Simulation summary

| Crystal | Space group | Functional | Remark | K/μ | Longitudinal sound velocity [km s⁻¹] | vt [km s⁻¹] | Average sound velocity [km s⁻¹] | Debye temperature (ΘD) [K] | Glass limit of κ_lat [W/(m·K)] |
|---|---|---|---|---|---|---|---|---|---|
| Ti3P | I-4 | r2SCAN meta-GGA | metallic, and in good metals electrons carry most of the heat | 1.68 | 7.62 | 4.39 | 4.88 | 584 | 1.5 |
| Mg11Ca3 | Immm, No. 71 | r2SCAN meta-GGA | metallic, and in good metals electrons carry most of the heat | 2.49 | 5.29 | 2.71 | 3.03 | 300 | 0.66 |
| IrY2Ge2 | C2/m, No. 12 | r2SCAN meta-GGA | metallic, and in good metals electrons carry most of the heat | 1.81 | 4.71 | 2.66 | 2.96 | 321 | 0.74 |
| AuAg3Ca4 | Pmm2, No. 25 | r2SCAN meta-GGA | metallic, and in good metals electrons carry most of the heat | 2.53 | 3.45 | 1.75 | 1.97 | 197 | 0.44 |
| Sn3Ni2 | P6_3/mmc, No. 194 | r2SCAN meta-GGA | metallic, and in good metals electrons carry most of the heat | 2.02 | 4.60 | 2.51 | 2.80 | 315 | 0.76 |
| HfTaNiSi2 | C2/m | r2SCAN meta-GGA | metallic, and in good metals electrons carry most of the heat | 1.84 | 5.70 | 3.20 | 3.56 | 433 | 1.1 |
| NiAsP | Pmn2_1, No. 31 | r2SCAN meta-GGA | metallic, and in good metals electrons carry most of the heat | 1.74 | 6.32 | 3.61 | 4.01 | 484 | 1.2 |
| Ga8CoSm2 | P4/mmm, No. 123 | r2SCAN meta-GGA | metallic, and in good metals electrons carry most of the heat | 1.57 | 4.50 | 2.64 | 2.93 | 331 | 0.78 |